First-principles data

Formula & Space group & Case & Functional & Mean atomic volume [Å3/atom] \\
\hline
FeP2S & P-1, #2 & no spin & DFT (r2SCAN) & 14 \\
KCu2AsS4 & I-42m, #121 & - & DFT (r2SCAN) & 21 \\